GGA-PBEsol gives CrIr2 (No. 63) a lowest optical phonon at the zone centre (negative if imaginary) of 105.9 cm⁻¹.

r2SCAN meta-GGA predicts that a Mg(Al) center in FeSi-type PtAl (25% Mg) has a lattice constant a of 4.917 Å, a mean distance from the doped site to its 7 nearest neighbours of 2.659 Å and a change in volume per atom of 2.341 %.